Calculated properties

According to r2SCAN, PbBO₃ (R-3, rhombohedral) has a shear modulus μ of 41 GPa and an elastic modulus of 109 GPa. According to r2SCAN, Zr₃FeAl₅ (P-3m1, trigonal) has a shear modulus μ of 93 GPa and an elastic modulus of 222 GPa.